Simulation summary

According to r²SCAN, the tetragonal Ni3YP3(001) surface (I4/mmm) has a H2S adsorption energy ΔE_ads in the molecular state from r2SCAN of -0.13 eV.
According to r²SCAN, the trigonal Pd3SiTe5(0001) surface (P31m) has a H2S adsorption energy ΔE_ads in the molecular state from r2SCAN of -0.42 eV.